Calculated properties

At the DFT-PBEsol level, Mn3Pt5 (Cmmm) shows an electron-phonon resistivity at 300 K of 11.0 μΩ·cm.
According to DFT-r2SCAN, Rb2Zn(H2P2O7)2·2H2O (P-1) (remark: without LO-TO splitting) has a top zone-centre optical mode of 3459 cm⁻¹.
At the DFT-r2SCAN level, HoAu2In (Fm-3m) shows a highest phonon energy ħω_max of 17 meV.
At the HSE06 + SOC level, Ag2CdSnTe2Se2 (Fmm2) shows a ratio of electrical conductivity to relaxation time at 300 K without doping of 0.00099 ×10¹⁸ per Ω m s, a ratio of electrical conductivity to relaxation time at 600 K without doping of 0.085 ×10¹⁸ per Ω m s and a ratio of electrical conductivity to relaxation time at 900 K without doping of 0.49 ×10¹⁸ per Ω m s.
According to r²SCAN+rVV10, Sc2TeSe2 (Immm) has a dω/dP of the highest-frequency phonon of 4.1 cm-1/GPa, a Grueneisen coefficient of the highest-lying vibrational mode of 0.74, a γ_min for phonon modes with ω ≥ 50 cm-1 of 0.5 and a bulk modulus of 46 GPa.
According to DFT-r2SCAN, La3BeCrS7 (P6_3) has a centroid of the La-projected phonon DOS of 105 cm⁻¹, a centroid of the Be-projected phonon DOS of 457 cm⁻¹, a centroid of the Cr-projected phonon DOS of 224 cm⁻¹ and a centroid of the S-projected phonon DOS of 231 cm⁻¹.
At the r²SCAN + SOC level, electrons in Na4B2O5 (C2/c) shows a Seebeck coefficient α for a doping density of 1e+18/cm³ at 300 K of -412 μV K⁻¹, a Seebeck coefficient α for a doping density of 1e+19/cm³ at 300 K of -221 μV K⁻¹ and a Seebeck coefficient α for a doping density of 1e+20/cm³ at 300 K of -73 μV K⁻¹.
According to r²SCAN + SOC, AgGaTeSe (Cc) (remark: The undoped crystal's own electrons and holes change the coefficient by 10 μV/K or more up to 10¹⁸ per cm³ at 900 K, and the second set's often at heavier doping and lower temperature too. Those values hang on the gap, and on giving electrons and holes the same relaxation time. r2SCAN usually makes a gap too narrow. HSE06 gives these bands a gap of 1.20 eV) has an intrinsic thermopower at 600 K with a scattering rate proportional to the density of states of -607 μV K⁻¹ and an intrinsic thermopower at 900 K with a scattering rate proportional to the density of states of -402 μV K⁻¹.
At the r²SCAN+rVV10 and r²SCAN level, CuGaSnSe4 (I-4) shows an elastic stiffness C11 of 61.6 GPa, an elastic stiffness C12 of 31.8 GPa, an elastic stiffness C13 of 33.1 GPa, an elastic stiffness C33 of 64.4 GPa, an elastic stiffness C44 of 32.2 GPa and an elastic stiffness C66 of 35.6 GPa.
At the r²SCAN and HSE06 level, chalcopyrite copper iron sulfide shows a static dielectric constant κ of 13.1.
According to DFT-r2SCAN, orthorhombic dicalcium silicide (Pnma) has a static dielectric constant κ of 24.8.
According to r²SCAN+rVV10 and r²SCAN, BiInS (C2/m) has a position of the strongest infrared absorption band of 223 cm⁻¹, an absolute infrared intensity of the most intense band of 413 km/mol, an infrared intensity sum of 961 km/mol and a highest LO frequency of the IR-active modes of 273 cm⁻¹.